Computed values

We ran r²SCAN-D4//PBE0-D3(BJ) on the gas-phase reaction TeMe(iPr) → TeMe + iPr (remark: spin-orbit coupling is treated only roughly) and found that its bond dissociation enthalpy at 298 K is 179.3 kJ mol⁻¹.
We ran ωB97M-V//PBE0-D3(BJ) in PySCF on the gas-phase reaction SeH(tBu) → SeH + tBu and found that its bond dissociation enthalpy at 298 K is 249.2 kJ mol⁻¹.
When the gas-phase reaction Ga(NEtMe) → Ga + NEtMe is calculated with CCSD(T)//PBE0-D3(BJ) (remark: not checked against measurements), the bond dissociation enthalpy at 298 K is 308.2 kJ mol⁻¹.
We ran ωB97M(2)//PBE0-D3(BJ) on the gas-phase reaction Cu(dmap)2 → Cu(dmap) + dmap (dmap: 1-dimethylamino-2-propoxo) (remark: not checked against measurements) and found that its bond dissociation enthalpy at 298 K is 349.1 kJ mol⁻¹.
We ran CCSD(T)//PBE0-D3(BJ) on the gas-phase reaction Ta(SiH3)F4 → Ta(SiH3)F3 + F and found that its bond dissociation enthalpy at 298 K is 585.0 kJ mol⁻¹.
When the gas-phase reaction PH2(NCO) → PH2 + NCO is calculated with PBE0-D3(BJ) (remark: not checked against measurements), the bond dissociation enthalpy at 298 K is 347.9 kJ mol⁻¹ and the ΔS(298 K, 1 bar) for the reaction is 148 J/(mol K).
When the gas-phase reaction Fe(CO)4(OH2) → Fe(CO)3(OH2) + CO is calculated with r²SCAN-D4//PBE0-D3(BJ) (remark: this method missed its lab check; a ground state's spin is unsure), the bond dissociation enthalpy at 298 K is 131.0 kJ mol⁻¹.
We ran ωB97M(2)//PBE0-D3(BJ) on the gas-phase reaction In(hfac) → In + hfac (hfac: hexafluoroacetylacetonato) (remark: not checked against measurements; spin-orbit coupling is treated only roughly) and found that its bond dissociation enthalpy at 298 K is 415.1 kJ mol⁻¹.
When the gas-phase reaction MoCl4(NH2) → MoCl3(NH2) + Cl is calculated with PBE0-D3(BJ), the bond dissociation enthalpy at 298 K is 245.5 kJ mol⁻¹ and the ΔS(298 K, 1 bar) for the reaction is 155 J/(mol K).
We ran r²SCAN-D4//PBE0-D3(BJ) on the gas-phase reaction BMe2(CF3) → BMe2 + CF3 (remark: not checked against measurements) and found that its bond dissociation enthalpy at 298 K is 407.5 kJ mol⁻¹.
We ran ωB97M(2)//PBE0-D3(BJ) on the gas-phase reaction ZrCl2(NH2)2 → ZrCl(NH2)2 + Cl (remark: not checked against measurements) and found that its bond dissociation enthalpy at 298 K is 492.7 kJ mol⁻¹.
When the gas-phase reaction GeH3Me → GeH2Me + H is calculated with r²SCAN-D4//PBE0-D3(BJ), the bond dissociation enthalpy at 298 K is 344.1 kJ mol⁻¹.